Simulation summary

HfPtAu [P4/nmm], (110) surface; DFT (r2SCAN); WF 4.58 eV
orthorhombic ScSiH(150) surface [Cmcm]; DFT (r2SCAN); WF 3.92 eV
Heusler ScNi2Ga(110) surface, nonmagnetic calculation; DFT (r2SCAN); WF 3.91 eV
tetragonal BaAu4Al4(112) surface [I4/m]; DFT (r2SCAN); WF 3.72 eV
tetragonal Ti4MnBi2(110) surface [I4/mcm]; r2SCAN+rVV10; WF 4.82 eV
ZnTi3N2 [P63/mmc], (10-12) surface; DFT (r2SCAN); WF 3.42 eV
hexagonal Hf2CBi(0001) surface [P63/mmc]; DFT (r2SCAN); WF 4.86 eV
monoclinic Mg4CuIn(010) surface [C2/c]; DFT (r2SCAN); WF 3.81 eV
rhombohedral Rh4Cu(01-15) surface [R-3m]; DFT (r2SCAN); WF 5.07 eV
Ti5Si2C3 MAX phase(01-12) surface; DFT (r2SCAN); WF 4.06 eV
CaAu10Al2 [Fmmm], (010) surface; DFT (r2SCAN); WF 4.76 eV
orthorhombic SrNbO3(121) surface [Pnma]; DFT (r2SCAN); WF 2.64 eV